compound	space group	case	functional	remark	result
PtNi2Co2Fe	No. 8	superlattice with 2/2 periodicity	EAM (force field)	-	compression modulus 181 GPa
GaCoCr	No. 107	-	PBEsol	-	magnetization M 0.1 μB per atom
GaFe2	No. 164	-	r²SCAN	-	magnetization M 1.7 μB per atom
T-NbYO4	-	-	r²SCAN	-	optical transition energy (median) 8.589 eV
GaSe	-	nanosheet, two stacked monolayers, same orientation, selenium above deeper-lying selenium	HSEsol	-	ionisation energy 6.0 eV
Hf2CuPd	Pmm2	3 + 3 superlattice	r²SCAN	-	atomic volume 17 Å3/atom
Ba2CPNIBr	No. 6	superlattice with 2/2 periodicity	r²SCAN	-	average electron effective mass 1.56 m_0
Fe3Co3Pt2	Pmm2	1 + 1 superlattice	MS-B86bl	-	magnetization M 1.8 μB per atom
TiHfC	No. 160	superlattice with 1/1 periodicity	r²SCAN	-	theoretical density 8.819 g/cm3; ⟨dNN⟩ 2.163 angstrom; a 6.350 angstrom; cell length c 15.43 angstrom; average distance d_avg from Ti to the 3 nearest atoms 2.123 angstrom; average distance d_avg from Hf to the 3 nearest atoms 2.246 angstrom
RhCoLa2Sr2	No. 38	superlattice with 1/1 periodicity	PBEsol	-	formation enthalpy -0.2 eV atom⁻¹
W4BC	No. 29	superlattice with 2/2 periodicity	PBEsol	-	formation enthalpy -0.1 eV atom⁻¹
RhTa	No. 123	-	SevenNet-l3i5 (machine-learned potential)	-	Hill-averaged shear modulus GH 40.22 GPa; isotropic Young's modulus in the Voigt–Reuss–Hill (VRH) scheme 114.3 GPa; elastic constant C11 274.9 GPa; elastic constant C12 222.2 GPa; elastic constant C13 224.9 GPa; elastic constant C33 297.4 GPa
Ag2LuYTe4	No. 164	superlattice with 1/1 periodicity	PBEsol	doubtful: the gap is so narrow that the bands may be inverted	hole effective mass (harmonic mean over directions) 0.179 m_0
Y3GaN	Pm-3m	-	LDA (VWN)	-	calculated bandgap energy 0.0 eV
PtNiNb2	No. 25	superlattice with 1/1 periodicity	r²SCAN	-	calculated bandgap energy 0.0 eV
YLuTa2N4	P-6m2	2 + 2 superlattice	MACE-MPA-0 (machine-learned potential)	-	compression modulus 293 GPa
LuNiAl2	Cmcm	-	PBEsol	-	electronic density of states near the Fermi level (within about 0.4 eV) 0.433 states/eV per atom
AgAuNiRhMg4	No. 166	superlattice with 2/2 periodicity	PBEsol	-	electronic density of states near the Fermi level (within about 0.4 eV) 0.433 states/eV per atom
Cr3Si-type PtTa3	-	-	PET-MAD-S 1.6 (machine-learned potential)	-	polycrystalline Poisson's ratio ν (Hill average) 0.407; longitudinal wave velocity of the polycrystalline aggregate 3.585 km/s; isotropic aggregate VS 1.422 km/s; Debye temperature (elastic) 186.2 K
LuOBr	-	nanosheet, parallel bilayer, Br-on-Br stacking	HISS+SOC	-	calculated direct gap Eg,dir 5.530 eV
BaPtGaSn2	I4mm	-	r²SCAN	-	atomic volume 25 Å3/atom
NiPtCo2Fe2	No. 191	superlattice with 2/2 periodicity	r2SCAN-L	-	magnetization M 1.6 μB per atom
Zr4SeS	No. 12	-	r²SCAN	-	average distance d_avg from S to the 6 nearest atoms 2.690 angstrom
Cu2NaKSe2	No. 164	-	PBEsol	-	elastic constant C44 16.31 GPa; maximum phonon frequency at Γ (simulation cell) 205.4 cm⁻¹; polycrystalline Poisson's ratio ν (Hill average) 0.258; longitudinal wave velocity of the polycrystalline aggregate 4.109 km/s; isotropic aggregate VS 2.348 km/s; Debye temperature (elastic) 278.9 K
RbGaS2	Ama2	-	HSE06	-	calculated bandgap energy 4.0 eV
SnGaAu2Ba2	No. 26	superlattice with 1/1 periodicity	mBEEF	-	electronic density of states near the Fermi level (within about 0.4 eV) 0.561 states/eV per atom
BiHgAs	No. 160	-	r²SCAN	doubtful: it relaxed to a cell whose proportions differ from the given one's by over 8%	atomic volume 32 Å3/atom
Sn2Au3Ag3	No. 25	superlattice with 1/1 periodicity	WC	-	calculated bandgap energy 0.0 eV
Fe3AlSiGe	Pmma	2 + 2 superlattice	PET-OMat-S (machine-learned potential)	-	Hill-averaged shear modulus GH 98.26 GPa; isotropic Young's modulus in the Voigt–Reuss–Hill (VRH) scheme 252.0 GPa; polycrystalline Poisson's ratio ν (Hill average) 0.282; longitudinal wave velocity of the polycrystalline aggregate 6.711 km/s; isotropic aggregate VS 3.696 km/s; Debye temperature (elastic) 545.6 K
Cu2BeSiSe2S2	No. 6	superlattice with 2/2 periodicity	PET-MAD-S 1.6 (machine-learned potential)	-	compression modulus 75 GPa
CoVSi2	No. 129	-	HSE06	-	electronic density of states near the Fermi level (within about 0.4 eV) 0.368 states/eV per atom
SnNi2Sb	No. 38	-	r²SCAN	-	a 3.925 angstrom; lattice constant b 3.508 angstrom; cell length c 9.518 angstrom; theoretical density 9.068 g/cm3; ⟨dNN⟩ 2.581 angstrom; average distance d_avg from Sn to the 7 nearest atoms 2.701 angstrom